underdense amorphous InGaZnO4 of density 5.53 g/cm³, O atom (bonded to 1 In, 1 Ga and 2 Zn; 2.69 Å from the defect) at an O vacancy holding two H (charge +2; as one H on metal and a hydroxyl; the missing O was bonded to 1 In and 2 Ga; nearest metals Ga at 1.7 Å, In at 2.2 Å, Ga at 2.5 Å, Zn at 3.0 Å and Ga at 3.5 Å) | r²SCAN (remark: such values missed their lab check; a learned potential made the glass) | electric quadrupole coupling constant C_Q of the O-17 nucleus 1.24 MHz | ηQ 0.78
a-InZnO (In:Zn = 1:1), O atom (bonded to 2 In and 2 Zn at 1.95 to 2.18 Å), quenched sample no. 4, free of defects | r²SCAN with semicore states (remark: such values missed their lab check; a learned potential made the glass; the sign means little, as η is near 1) | electric quadrupole coupling constant C_Q of the O-17 nucleus -1.52 MHz